Simulation summary

rev-vdW-DF2 gives the CH$_2$CHCCH$_2$ adsorbate on Ru(10$\bar{1}$5) a shortest bond from adsorbate C to surface Ru of 2.07 Å, a shortest bond from adsorbate H to surface Ru of 1.99 Å, a longest C-H bond length within the adsorbate of 1.15 Å and a longest C-C bond length within the adsorbate of 1.46 Å.